According to HSE06, Cs3Cd2F7 (space group P4/mmm, tetragonal) has a calculated min. direct gap of 6.70 eV.